DFT results

compound; symmetry; system; theory; remark; result
CaAgAl4Ge2; R-3m; -; DFT (r2SCAN); -; lowest optical phonon at the zone centre (negative if imaginary) 69.80 cm⁻¹
FrInTe2; P63/mmc; -; MS0; -; computed band gap 0.77 eV
Y3Pd2Al; P4/mmm; -; DFT (r2SCAN); -; resistivity times mean free path, ρλ (along c) 16.58 10⁻¹⁶ Ω m²
KMg4As3; R-3m; -; DD-r2SCANH; -; computed smallest direct gap 2.009 eV
V6AlSn; Amm2; -; PET-OMat-S (machine-learned potential); -; formation energy -0.10 eV per atom
tetradymite-type Hf2PTe2; R-3m; -; BEEF-vdW; -; "elastic constant C33 28.43 GPa; elastic constant C44 9.48 GPa; Poisson's ratio (Hill average) 0.228"
Ge2Si7C; R3m; -; DFT (r2SCAN); -; lowest optical phonon at the zone centre (negative if imaginary) 66.39 cm⁻¹
Ti6Si2As; P-62m; -; DFT (LDA); -; density of states within about 0.2 eV of the Fermi level 0.430 states/eV per atom
Zn2HfO4; C2/m; +1% biaxial strain in (010), no Poisson relaxation; hybrid DFT (HSE06); -; "mean distance to the nearest neighbour 1.965 Å; shortest distance from Zn to its first shell of neighbours 1.917 Å; longest distance from Zn to its first shell of neighbours 2.070 Å"
Mg2AuN; R-3m; -; DFT (r2SCAN); -; formation energy -0.70 eV per atom
Ta3Se; Pm-3n; -; DFT (r2SCAN); -; volume 17.1 Å³ per atom
BSi2As; I-42d; +0.75% (001) biaxial strain; evGW0@r2SCAN; -; computed smallest direct gap 0.652 eV
WIr2Ni; I4/mmm; -; SevenNet-0 (machine-learned potential); -; volume 14.0 Å³ per atom
CaWO4; I41/a; -0.75% (001) biaxial strain; DFT-PBEsol; -; "energy relative to the unstrained cell 0.823 meV/atom; mean in-plane stress, positive in tension -1.397 GPa"
Al2Ni3As; R-3m; with the lattice vectors of Mg2Ni3As; mBEEF; doubtful: the average over energy may be far from the value at the Fermi level itself, and can even change the other way; density of states within about 0.2 eV of the Fermi level 0.531 states/eV per atom
Sr2PdO4; Cmmm; -; DFT-PBEsol; -; mean electron effective mass 1.74 electron masses